DFT results

With r2SCAN+rVV10, we obtain for LaPt4Bi12 (Im-3) an unscreened Drude ħω_p of 3.30 eV, an energy of the lowest plasmon mode of 13.45 eV, a plasmonic FOM (−Re ε/Im ε) at 633 nm of 0.26, an α_s (opaque sample) of 35 %, a daylight transmittance of a 10 nm film of 20 % and an average interband ε₂ between 800 and 2500 nm of 50.
With r2SCAN+rVV10, we obtain for Y6TiBi2 (P-62m) a density of states at the Fermi level with spin-orbit coupling of 0.72 per eV per atom.